formula; space group; system; theory; remark; result
SnHgS2; P-3m1; (10-10) surface, 12.6 Å film; r²SCAN; -; ionization potential 5.54 eV
NiZn2Al6; P-62m, hexagonal; -; PBEsol; -; mean atomic volume 15.0 Å^3/atom
TiNb15; Pm-3m, cubic; neutral niobium vacancy (site 3 of 4), Ti-rich case, periodic cell with 32 atoms; HSE06; doubtful: it includes the strain energy of another functional's geometry; defect formation energy 2.34 eV
SrCa2Zn2Si2; R-3m; (11-20) surface, 4.2 Å film; r²SCAN; -; electronic density of states near the Fermi level (within about 0.2 eV) 0.774 states/eV per atom
Pt3Si; C2/m, monoclinic; gold dopant on a silicon site, 1 of 8 replaced; r²SCAN; -; "a 7.812 Å; lattice constant b 7.818 Å; c-axis length 5.432 Å; average distance from the impurity site to the 6 nearest atoms 2.696 Å; relative change in mean atomic volume 0.958 %"
Zr2Ti3C5; R-3m, rhombohedral; neutral oxygen interstitial defect, calculated in a cell of 40 atoms; r²SCAN; -; greatest distance moved by any host atom 0.254 Å
RhPdZnAl(110) surface; P4mm, tetragonal; 6.4-Å-thick slab; BLYP; -; calculated band gap 0.00 eV
L12 ScAl3; -; -; MACE-MPA-0 (machine-learned potential); -; mean atomic volume 17.3 Å^3/atom
Cd8SSe2Te5; Pmm2, orthorhombic; neutral cadmium vacancy (next to 2 Se and 2 Te), calculated in a cell of 32 atoms; r²SCAN; doubtful: the moment doesn't fit the electron count, so bands are partly filled on this k-mesh; "total magnetic moment per cell 1.556 μB; maximum atom-resolved spin moment 0.291 μB"
Ga3Al5P4As4; R3m, rhombohedral; neutral aluminum vacancy (site 3 of 5), calculated in a cell of 48 atoms; HSE06; -; "calculated widest gap in the density of states around EF 1.097 eV; calculated HOMO-LUMO gap 0.000 eV; total magnetic moment per cell 3 μB; maximum atom-resolved spin moment 0.409 μB"
orthorhombic WP2; -; -; HSE12s; -; electronic density of states near the Fermi level (within about 0.4 eV) 0.135 states/eV per atom
Pd2Ag7; P-62m, hexagonal; neutral palladium antisite on the silver site (13-fold site), Ag-rich case, periodic cell with 27 atoms; AM05; doubtful: it includes the strain energy of another functional's geometry; defect formation energy 0.00 eV
Sc4Au2AgGa; R-3m, rhombohedral; -; PBEsol; -; electronic density of states near the Fermi level (within about 0.4 eV) 0.867 states/eV per atom
RbAgO2; C2/c, monoclinic; phosphorus dopant on an oxygen site, 1 of 16 replaced; HSE06; -; "calculated widest gap in the density of states around EF 2.258 eV; calculated HOMO-LUMO gap 2.258 eV; total magnetic moment per cell 1 μB; maximum atom-resolved spin moment 0.483 μB"
In3PAs2; Pm, monoclinic; tellurium dopant on a phosphorus site (site 1 of 2), 1 of 4 replaced; r²SCAN; doubtful; substitution energy 0.57 eV
Nb2B3; C2/c, monoclinic; tantalum dopant on a niobium site (12-fold site), 1 of 20 replaced; HSE06; -; electronic density of states near the Fermi level (within about 0.4 eV) 0.241 states/eV per atom
Cs6TeSO8F2; F-43m, cubic; -; r²SCAN+rVV10; doubtful: it includes the strain energy of another functional's geometry; ΔH_mix relative to Cs3TeO4F (P-43m) and Cs3SO4F (P-43m) 8.149 meV/atom
MgAgP; F-43m; (110) surface, 10.7 Å film; HSE06; -; surface energy γ 0.72 J m-2
La4IrSe2S; P2/m, monoclinic; tellurium dopant on a selenium site (site 2 of 2), 1 of 8 replaced; r²SCAN+SOC; -; electronic density of states near the Fermi level (within about 0.4 eV) 0.652 states/eV per atom
B7P4AsSb2; Cm, monoclinic; neutral boron vacancy (site 5 of 7), calculated in a cell of 28 atoms; r²SCAN; -; "mean radial shift ⟨Δr⟩ of the defect's first neighbours (negative if inward) -0.030 Å; greatest distance moved by any host atom 0.181 Å"
Ba2AuInO4; P4/mmm, tetragonal; cobalt dopant on a gold site, 1 of 4 replaced; PBEsol+SOC; -; "total magnetic moment per cell 2 μB; maximum atom-resolved spin moment 1.789 μB; maximum magnitude of the site-projected orbital moment 0.030 μB"
MgHfZrAg; P4mm, tetragonal; -; HSE06; -; calculated band gap 0.00 eV
CdZn3Se3Te; R3m, rhombohedral; -; HSE06; -; hole effective mass (harmonic mean over directions) 0.292 m0
Sr2FeO3Br; P4/nmm, tetragonal; -; BEEF-vdW; doubtful: differences from other cells or methods may come from unequal k-meshes, smearings or other settings; spin polarization near EF -74.74 %
HfTaNbC3; P4mm; neutral Hf vacancy (site 1 of 2), 48-atom cell, from the pure elements; PBEsol; -; defect formation energy 7.37 eV
Ge7SiC4; P3m1; neutral Si-on-Ge antisite (site 3 of 7), 36-atom cell, from the pure elements; LDA; doubtful: it includes the strain energy of another functional's geometry; defect formation energy -0.56 eV
orthorhombic LaVO3(100) surface; -; 5.5-Å-thick slab; PBEsol; not the ground state; "average nearest-neighbor distance 1.993 Å; slab thickness between the outermost nuclei 4.726 Å; shortest interatomic distance 1.868 Å"
Hf2TaSe6; -; neutral tantalum antisite on the hafnium site in a sheet, 36-atom simulation cell, with respect to the elemental phases; HSE06; doubtful: it includes the strain energy of another functional's geometry; defect formation energy 1.71 eV
D019 WIr3; -; iron dopant on an iridium site, 1 of 18 replaced; r²SCAN; -; "a 5.496 Å; c-axis length 4.386 Å; average distance from the impurity site to the 12 nearest atoms 2.709 Å; relative change in mean atomic volume -0.642 %"
ScHf5C6(010) surface; C2/m, monoclinic; 14.7-Å-thick slab; optB88-vdW; -; WF 3.71 eV
Pd3Al; P4/mbm; -; r²SCAN; -; electronic density of states near the Fermi level (within about 0.4 eV) 0.540 states/eV per atom
Cr3Si-type Nb3Pt; -; yttrium dopant on a niobium site, 1 of 24 replaced; PBEsol; -; electronic density of states near the Fermi level (within about 0.4 eV) 1.023 states/eV per atom